Simulation summary

a-Sn₂₄.₇Si₈.₇O₆₆.₇; r2SCAN+rVV10 (remark: a learned potential made the glass); Cahill–Pohl κ_min at 300 K: 0.94 W/mK; Cahill–Pohl κ_min(T → ∞): 1.0 W/mK; longitudinal elastic wave speed: 4.98 km s⁻¹; transverse sound velocity: 2.70 km s⁻¹
a-Al₂₉.₇Hf₆.₆Si₂.₇O₅₆N₄.₉; r2SCAN+rVV10 (remark: a learned potential made the glass); Cahill–Pohl κ_min at 300 K: 1.3 W/mK; Cahill–Pohl κ_min(T → ∞): 1.6 W/mK; longitudinal elastic wave speed: 6.80 km s⁻¹; transverse sound velocity: 3.77 km s⁻¹
a-Ta₂₀.₁Ga₁₁.₈O₆₈.₁; r2SCAN+rVV10 (remark: a learned potential made the glass); Cahill–Pohl κ_min at 300 K: 0.78 W/mK; Cahill–Pohl κ_min(T → ∞): 0.84 W/mK; longitudinal elastic wave speed: 4.07 km s⁻¹; transverse sound velocity: 2.27 km s⁻¹
amorphous Sn62In26Zn12 oxide; r2SCAN+rVV10 (remark: a learned potential made the glass); Cahill–Pohl κ_min at 300 K: 0.94 W/mK; Cahill–Pohl κ_min(T → ∞): 1.1 W/mK; longitudinal elastic wave speed: 5.15 km s⁻¹; transverse sound velocity: 2.64 km s⁻¹
a-Si₃₁.₉Zr₃.₅O₅₁.₆N₁₂.₉; r2SCAN+rVV10 (remark: a learned potential made the glass); Cahill–Pohl κ_min at 300 K: 1.1 W/mK; Cahill–Pohl κ_min(T → ∞): 1.4 W/mK; longitudinal elastic wave speed: 6.42 km s⁻¹; transverse sound velocity: 3.75 km s⁻¹
a-Si:H (76 at.% Si and 24 at.% H, ρ = 2.041 g/cm³); r2SCAN+rVV10 (remark: a learned potential made the glass); Cahill–Pohl κ_min at 300 K: 1.0 W/mK; Cahill–Pohl κ_min(T → ∞): 1.2 W/mK; longitudinal elastic wave speed: 6.89 km s⁻¹; transverse sound velocity: 4.01 km s⁻¹
a-Ti₂₃.₆Bi₁₁.₆O₆₄.₇; r2SCAN+rVV10 (remark: a learned potential made the glass); Cahill–Pohl κ_min at 300 K: 0.86 W/mK; Cahill–Pohl κ_min(T → ∞): 0.95 W/mK; longitudinal elastic wave speed: 4.48 km s⁻¹; transverse sound velocity: 2.45 km s⁻¹
a-Ti₁₇.₄Al₁₀.₆Nb₆.₁O₆₅.₉; r2SCAN+rVV10 (remark: a learned potential made the glass); Cahill–Pohl κ_min at 300 K: 1.2 W/mK; Cahill–Pohl κ_min(T → ∞): 1.5 W/mK; longitudinal elastic wave speed: 6.64 km s⁻¹; transverse sound velocity: 3.53 km s⁻¹
a-Sn₁₃.₂In₉.₇Si₇.₉Ga₅O₆₄.₂; r2SCAN+rVV10 (remark: a learned potential made the glass); Cahill–Pohl κ_min at 300 K: 0.96 W/mK; Cahill–Pohl κ_min(T → ∞): 1.1 W/mK; longitudinal elastic wave speed: 5.16 km s⁻¹; transverse sound velocity: 2.73 km s⁻¹
a-Bi₂₂.₅Pb₁₁.₉Al₈.₁O₅₇.₆; r2SCAN+rVV10 (remark: a learned potential made the glass); Cahill–Pohl κ_min at 300 K: 0.44 W/mK; Cahill–Pohl κ_min(T → ∞): 0.45 W/mK; longitudinal elastic wave speed: 2.68 km s⁻¹; transverse sound velocity: 1.44 km s⁻¹
a-Sn₂₁.₈Si₈.₁W₂.₆O₆₇.₅; r2SCAN+rVV10 (remark: a learned potential made the glass); Cahill–Pohl κ_min at 300 K: 0.90 W/mK; Cahill–Pohl κ_min(T → ∞): 0.99 W/mK; longitudinal elastic wave speed: 4.77 km s⁻¹; transverse sound velocity: 2.61 km s⁻¹
a-Ti₁₁.₉Ta₈.₆Y₆.₆Zr₅.₉O₆₇; r2SCAN+rVV10 (remark: a learned potential made the glass); Cahill–Pohl κ_min at 300 K: 1.0 W/mK; Cahill–Pohl κ_min(T → ∞): 1.2 W/mK; longitudinal elastic wave speed: 5.50 km s⁻¹; transverse sound velocity: 2.92 km s⁻¹